BaSrNi2O6 (space group Fm-3m) / PBEsol+DMFT / calculated band gap: 0.00 eV